Calculated properties

Task: estimate the LDA result for LaGeSi (I-4m2).
Answer: density of states within about 0.2 eV of the Fermi level 0.447 states/eV per atom

Task: estimate the PBEsol result for Mg2Zn3O5 (magnesium zinc oxide) (Imm2) (ε_biax = -2.25% in the (001) plane).
Answer: volume 11.7 Å³ per atom

Q: What does SevenNet-l3i5 (machine-learned potential) give for Mg2Bi intermetallic (P-6m2) (remark: doubtful: it relaxed to a cell whose proportions differ from the given one's by over 8%)?
A: The formation energy is -0.02 eV per atom.

Task: estimate the MACE-MPA-0 (machine-learned potential) result for Hf3AlC2 MAX phase.
Answer: elastic constant C44 110.1 GPa, Poisson's ratio (Hill average) 0.228, longitudinal speed of sound in a polycrystal 5.596 km/s, transverse speed of sound in a polycrystal 3.323 km/s and elastic Debye temperature 441.6 K